First-principles data

| formula | case | functional | remark | Arrhenius activation energy of the reaction from the adsorbed state (250 °C) [eV] | log10 of the rate constant of the reaction from the adsorbed state in s⁻¹ (250 °C) | log10 of the reverse rate constant in s⁻¹ (250 °C) | log10 of the reaction probability per collision (250 °C) |
|---|---|---|---|---|---|---|---|
| SiO2 (amorphous, Si-CH3 surface density 4.1/nm²) | reaction Ru(tmm)(CO)3 → Ru(tmm)(CO)2* + CO (Ru(tmm)(CO)3 = tricarbonyl(trimethylenemethane)ruthenium), at a gas pressure of 10 Pa, in a 1.45 nm² simulation cell | transition-state theory on HSE06-D3(BJ)//r2SCAN+rVV10 | r2SCAN+rVV10 missed its lab check on sticking probabilities; may include the release of crowding strain; one patch of a glass that a learned potential made; the saddle may be that of another motion; the slab may have a lower form | 1.79 | -2.4 | 9.3 | -14.3 |